Calculated properties

PET-OMat-S (machine-learned potential) predicts that Lu3Pt2PdBi3 (Imm2) has a lowest zone-center optical phonon frequency (negative if imaginary) of 65.31 cm-1.